ωB97X-D3(BJ) gives gaseous C4H2⁺ (doublet, cation of: butadiyne) a bond length r(C-H) of 1.076 angstrom, a shortest carbon–carbon bond length of 1.227 angstrom and a bond length r_max(C–C) of 1.333 angstrom.
ωB97X-D3(BJ) predicts that gaseous CH2NHMe⁺ (singlet, cation of: methylaminomethyl radical) has a bond length r(C-H) of 1.088 angstrom, a shortest C–N bond distance of 1.270 angstrom, a longest C–N bond length of 1.471 angstrom and a bond length r(N-H) of 1.019 angstrom.
ωB97X-D3(BJ) gives gaseous TMCTS (name: 2,4,6,8-tetramethylcyclotetrasiloxane) a bond length r(C-H) of 1.101 angstrom, a bond length r(Si-C) of 1.850 angstrom, a bond length r(Si-H) of 1.487 angstrom and a bond length r(Si-O) of 1.638 angstrom.
ωB97X-D3(BJ) gives gaseous imidazole⁺ (doublet, cation of: imidazole) a bond length r(C-H) of 1.083 angstrom, a distance between bonded carbon atoms of 1.456 angstrom, a shortest C–N bond distance of 1.324 angstrom, a longest C–N bond length of 1.385 angstrom and a bond length r(N-H) of 1.013 angstrom.
ωB97X-D3(BJ) predicts that gaseous PhPO3H2⁻ (doublet, anion of: phenylphosphonic acid) (remark: the ion is at best metastable) has a bond length r(C-H) of 1.096 angstrom.
ωB97X-D3(BJ) gives gaseous imidazole a bond length r(C-H) of 1.080 angstrom, a distance between bonded carbon atoms of 1.365 angstrom, a shortest C–N bond distance of 1.308 angstrom, a longest C–N bond length of 1.378 angstrom and a bond length r(N-H) of 1.005 angstrom.
ωB97X-D3(BJ) predicts that gaseous C2F5CH=CH2⁺ (doublet, cation of: 3,3,4,4,4-pentafluoro-1-butene) has a bond length r(C-H) of 1.090 angstrom, a shortest carbon–carbon bond length of 1.392 angstrom, a bond length r_max(C–C) of 1.587 angstrom, a shortest C–F bond distance of 1.308 angstrom and a longest C–F bond length of 1.338 angstrom.
ωB97X-D3(BJ) predicts that gaseous triaz (name: the neutral radical of the 1,3-diisopropyltriazenido ligand) has a bond length r(C-H) of 1.101 angstrom, a shortest carbon–carbon bond length of 1.525 angstrom, a bond length r_max(C–C) of 1.530 angstrom, a bond length r(C-N) of 1.475 angstrom and a distance between bonded nitrogen atoms of 1.251 angstrom.
ωB97X-D3(BJ) gives gaseous H2CN⁻ (singlet, anion of: methaniminyl radical) a bond length r(C-H) of 1.143 angstrom and an interatomic distance d(C-N) of 1.241 angstrom.
ωB97X-D3(BJ) gives gaseous CH2=CHCN⁻ (doublet, anion of: acrylonitrile) (remark: more diffuse functions might bind the anion more; the ion is at best metastable) a bond length r(C-H) of 1.084 angstrom, a shortest carbon–carbon bond length of 1.393 angstrom, a bond length r_max(C–C) of 1.417 angstrom and a bond length r(C-N) of 1.175 angstrom.
ωB97X-D3(BJ) predicts that gaseous CH2CN⁻ (singlet, anion of: cyanomethyl radical) has a bond length r(C-H) of 1.086 angstrom, a C–C separation of 1.391 angstrom and a bond length r(C-N) of 1.175 angstrom.
ωB97X-D3(BJ) predicts that gaseous MeSO3H (name: methanesulfonic acid) has a bond length r(C-H) of 1.089 angstrom, an interatomic distance d(C-S) of 1.763 angstrom, a shortest S–O bond distance of 1.432 angstrom, a longest S–O bond length of 1.599 angstrom and a bond length r(O-H) of 0.967 angstrom.